Calculated properties

LAK on r²SCAN geometries predicts that an O atom (bonded to 2 Ga and 1 Zn; 2.58 Å from the defect) at interstitial H (charge -1; as H on metal; nearest metals Zn at 1.7 Å, Zn at 1.9 Å, Zn at 2.1 Å, Ga at 2.7 Å and Zn at 2.7 Å) in InGaZnO4 (amorphous, low density, 5.53 g/cm³) (remark: such values missed their lab check; a learned potential made the glass; usually not the lowest form at this charge) has a quadrupole coupling C_Q of ¹⁷O of 5.39 MHz.